DFT results

formula & system & functional & remark & Bader charge of the reacting Hf atom at the transition state [e] & Bader charge of the reacting N atom at the transition state [e] \\
\hline
amorphous HfO2 with 6.7 OH per nm² & reaction O-H* + Hf(NMe2)4 → O-Hf(NMe2)3* + HNMe2 (Hf(NMe2)4 = tetrakis(dimethylamido)hafnium) at a full inhibitor layer of CF3C2H4SH (bound by CF3C2H4SH + OH* → C3H4SF3* + H2O; 3.3 per nm²), 1.19 nm² cell & r2SCAN+rVV10 & an unconfirmed saddle; one patch of a glass that a learned potential made & 2.43 & -1.15 \\